Computed values

[GGA-PBEsol] ordered Hf0.5Zr0.5N (P4/mmm, #123): longitudinal sound speed in the polycrystalline material = 6.834 km/s, transverse sound velocity vt of the polycrystalline aggregate = 3.919 km/s, Debye temperature derived from elastic moduli = 573.0 K
[PET-OMAD-S (machine-learned potential)] AuCu3-type Pd3Y: longitudinal sound speed in the polycrystalline material = 4.579 km/s, transverse sound velocity vt of the polycrystalline aggregate = 2.375 km/s, Debye temperature derived from elastic moduli = 309.8 K [observed: Debye temperature = 312 K (polycrystal, calorimetric, low-temperature specific heat)]
[GGA-PBEsol] wurtzite boron phosphide: longitudinal sound speed in the polycrystalline material = 11.37 km/s, transverse sound velocity vt of the polycrystalline aggregate = 7.390 km/s, Debye temperature derived from elastic moduli = 1067 K [observed: BP (F-43m): Debye temperature = 985 K]
[GGA-PBEsol] Li2InGaTe4 (I-4): longitudinal sound speed in the polycrystalline material = 2.996 km/s, transverse sound velocity vt of the polycrystalline aggregate = 1.539 km/s, Debye temperature derived from elastic moduli = 163.5 K